First-principles data

Compound & Symmetry & Functional & Result \\
\hline
Y2MgRu3 & P6_3/mmc, hexagonal & r²SCAN & CIELAB lightness L* 82; a* value 0.00; yellowness (b*) 0.00; CIE 1976 a,b chroma 0.00 \\
La4PdGa & C2/c & r²SCAN & elastic stiffness constant C11 66.0 GPa; elastic stiffness constant C12 21.4 GPa; elastic stiffness constant C13 20.4 GPa; elastic stiffness constant C22 52.1 GPa; elastic stiffness constant C23 24.7 GPa; elastic stiffness constant C33 58.2 GPa \\
Mg2CoAuN & P4/mmm & r²SCAN & imaginary part of the dielectric constant due to interband transitions at 3 eV 11; imaginary part of the dielectric constant due to interband transitions at 5 eV 4.5 \\
Rb3Al2(PO4)3 & Cmc2_1, orthorhombic & r²SCAN & elastic stiffness constant C44 19.6 GPa; elastic stiffness constant C55 19.8 GPa; elastic stiffness constant C66 23.2 GPa \\
Pd2CuAu & R-3m, rhombohedral & r²SCAN & avg. Bader charge (Pd) -0.10 e; avg. Bader charge (Cu) 0.25 e; avg. Bader charge (Au) -0.05 e \\
Ba6Sr2Ca & P2_1/m, monoclinic & r²SCAN & electric field gradient Vzz at Ca 0.78 ×10²¹ V/m²; EFG asymmetry parameter η at the Ca site 0.04; absolute value of eQV_zz/h at the calcium nucleus 0.768 MHz; highest Ca NQR frequency 0.164 MHz \\
LaYPt & P4/nmm & r²SCAN & absorption cross section per particle volume (C_abs/V) for a small sphere immersed in water, 400 to 700 nm 21 μm²/μm³; absorption cross section per particle volume (C_abs/V) for a small sphere immersed in water, 700 to 1350 nm 6.2 μm²/μm³ \\
C32H37BrO5 & P1 & HSE & calculated band gap 3.82 eV \\